Computed values

Calculations on Cl substituting for Si at the (114)[1-10] symmetric tilt grain boundary in C11b MoSi2 (one solute atom per 0.81 nm²) with RPBE (remark: not checked against measurements) yield a segregation energy from a substitutional site in bulk MoSi2 (negative if bound) (most stable site) of -1.81 eV.